{"formula": "ZrSnSi6C4Ge4", "sg": "Amm2, orthorhombic", "xc": "rSCAN", "remark": "doubtful: it includes the strain energy of another functional's geometry", "enthalpy of formation [eV atom⁻¹]": 0.2}
{"formula": "Mo4Rh8Co3Ir", "sg": "Cm, monoclinic", "xc": "r2SCAN+rVV10", "remark": "doubtful: it includes the strain energy of another functional's geometry", "enthalpy of formation [eV atom⁻¹]": -0.2}
{"formula": "In4BiSe3", "sg": "I4/mmm, tetragonal", "xc": "r2SCAN+SOC", "remark": "doubtful: it includes the strain energy of another functional's geometry", "enthalpy of formation [eV atom⁻¹]": -0.4}
{"formula": "CsLaCdTe3", "sg": "Cmcm", "xc": "DFT (r2SCAN)", "enthalpy of formation [eV atom⁻¹]": -1.4}
{"formula": "La2Cu6In", "sg": "P-3m1", "xc": "DFT (PBEsol)", "enthalpy of formation [eV atom⁻¹]": -0.1}
{"formula": "MnNi2", "sg": "C2/m, monoclinic", "xc": "N12", "remark": "doubtful: it includes the strain energy of another functional's geometry", "enthalpy of formation [eV atom⁻¹]": 0.0}
{"formula": "CuZr", "sg": "Pm-3m, cubic", "xc": "DFT (r2SCAN)", "enthalpy of formation [eV atom⁻¹]": -0.1}
{"formula": "Ta3WB4", "sg": "P-1, triclinic", "xc": "DFT (PBEsol)", "enthalpy of formation [eV atom⁻¹]": -0.8}
{"formula": "Cd2LuPt", "sg": "Cmcm", "xc": "AM05", "remark": "doubtful: it includes the strain energy of another functional's geometry", "enthalpy of formation [eV atom⁻¹]": -0.6}
{"formula": "LaZrNi2Ge2", "sg": "P-3m1, trigonal", "xc": "MACE-MPA-0 (machine-learned potential)", "enthalpy of formation [eV atom⁻¹]": -0.8}
{"formula": "Nb2Co3NiSi4", "sg": "P-4m2, tetragonal", "xc": "DFT-LDA", "enthalpy of formation [eV atom⁻¹]": -0.7}
{"formula": "IrPt4Ni3Si4", "sg": "Pm, monoclinic", "xc": "DFT (r2SCAN)", "enthalpy of formation [eV atom⁻¹]": -0.6}
{"formula": "Ti4TaCrC4", "sg": "P3m1", "xc": "PET-OMat-S (machine-learned potential)", "enthalpy of formation [eV atom⁻¹]": -0.6}
{"formula": "Hf2TaNiSi4", "sg": "Pmm2", "xc": "hybrid DFT (HSE06)", "remark": "doubtful: it includes the strain energy of another functional's geometry", "enthalpy of formation [eV atom⁻¹]": -0.4}
{"formula": "Cd5ZnSTe5", "sg": "P3m1, trigonal", "xc": "PET-OMat-S+D3(BJ) (machine-learned potential)", "enthalpy of formation [eV atom⁻¹]": -0.4}
{"formula": "CsScO2", "sg": "R-3m, rhombohedral", "xc": "DFT (r2SCAN)", "remark": "doubtful: it includes the strain energy of another functional's geometry", "enthalpy of formation [eV atom⁻¹]": -2.8}
{"formula": "CoNi2Zn", "sg": "P4/mmm", "xc": "RPA@PBEsol", "remark": "doubtful: it includes the strain energy of another functional's geometry", "enthalpy of formation [eV atom⁻¹]": -0.1}
{"formula": "MnFe", "sg": "P-6m2, hexagonal", "case": "P-6m2 chemical order, 56% hetero-pairs", "xc": "RPA@PBEsol", "remark": "doubtful: it includes the strain energy of another functional's geometry", "enthalpy of formation [eV atom⁻¹]": 0.2}
{"formula": "Cu5RhPt2", "sg": "P3m1, trigonal", "xc": "DFT (r2SCAN)", "enthalpy of formation [eV atom⁻¹]": 0.0}
{"formula": "Fe2Co7", "sg": "P-31m, trigonal", "xc": "DFT (PBEsol)", "enthalpy of formation [eV atom⁻¹]": 0.0}
{"formula": "V2TiReS8", "sg": "Pm, monoclinic", "xc": "rVV10", "enthalpy of formation [eV atom⁻¹]": -1.0}
{"formula": "Au2Sn3Pb", "sg": "P42/mcm, tetragonal", "xc": "LAK", "remark": "doubtful: it includes the strain energy of another functional's geometry", "enthalpy of formation [eV atom⁻¹]": 0.1}
{"formula": "CuCNTe", "sg": "P63mc", "xc": "DFT (r2SCAN)", "enthalpy of formation [eV atom⁻¹]": 0.3}
{"formula": "Ti4ZnSiC2", "sg": "P-6m2, hexagonal", "xc": "DFT (PBEsol)", "enthalpy of formation [eV atom⁻¹]": -0.7}